Calculations on wurtzite HgTe with DFT-PBEsol yield a relative total energy (P42/mnm phase taken as zero) of -36.81 meV/atom.

With GAM, we obtain for CO2-III (Cmce) (remark: doubtful: it includes the strain energy of another functional's geometry) a relative total energy (P42/mnm phase taken as zero) of 0.74 meV/atom.

With SG4, we obtain for CSe2 (Cmce) (remark: doubtful: it includes the strain energy of another functional's geometry) a relative total energy (P42/mnm phase taken as zero) of -11.86 meV/atom.

With MS-PBEl, we obtain for TaS2 (Pa-3) (remark: doubtful: it includes the strain energy of another functional's geometry) a relative total energy (P42/mnm phase taken as zero) of 301.8 meV/atom.